At the r2SCAN+U level, HfV2O6 (space group Pbcn) (remark: the magnetic order is undecided) shows a largest site-resolved magnetic moment of 0.80 μB, a μ_0M_s of 0.26 T and an energy change from FM to the most stable non-FM ordering of 1 meV per magnetic atom.
At the r²SCAN level, BiMoO4 (space group P21/c) shows a largest site-resolved magnetic moment of 0.43 μB, a μ_0M_s of 0.14 T and an energy change from FM to the most stable non-FM ordering of 1 meV per magnetic atom.
At the r²SCAN level, CoPt8 (space group I4/mmm) shows a largest site-resolved magnetic moment of 2.35 μB, a μ_0M_s of 0.37 T, an absolute value of the spin polarization at EF of 16 % and an energy change from FM to the most stable non-FM ordering of 18 meV per magnetic atom.
According to r2SCAN+rVV10, Ti5Bi (space group P-62m) has a largest site-resolved magnetic moment of 0.53 μB, a μ_0M_s of 0.01 T, an absolute value of the spin polarization at EF of 14 % and an energy change from FM to the most stable non-FM ordering of -15 meV per magnetic atom.